Calculated properties

Al2BN3 (Amm2) / PET-MAD-S 1.6 (machine-learned potential) (remark: doubtful: it includes the strain energy of another functional's geometry) / mixing enthalpy with respect to P-6m2 BN and P-6m2 AlN 108.9 meV/atom